Sc2WC2 [C2/c] was studied in r²SCAN, where its Bader partial charge averaged over Sc sites equals 1.58 e, its Bader partial charge averaged over W sites equals 0.68 e and its Bader partial charge averaged over C sites equals -1.92 e.
Zn2Fe3CrO8 [R-3m] was studied in r2SCAN+U, where its Fe magnetic moment equals 4.01 Bohr magnetons and its Cr magnetic moment equals -2.44 Bohr magnetons.
Within r²SCAN, IrZr2Ge2 [P4/mbm, No. 127] is found to have an intensity reflection coefficient at 450 nm of 46 %, an intensity reflection coefficient at 550 nm of 48 %, an intensity reflection coefficient at 633 nm of 48 % and an intensity reflection coefficient at 650 nm of 50 %.
C8H22N8NiO10 [P-1] was studied in r2SCAN+rVV10, where its average QTAIM atomic volume of Ni equals 8.6 Å3, its average QTAIM atomic volume of C equals 5.5 Å3, its average QTAIM atomic volume of O equals 15.0 Å3, its average QTAIM atomic volume of N equals 14.6 Å3 and its average QTAIM atomic volume of H equals 3.1 Å3.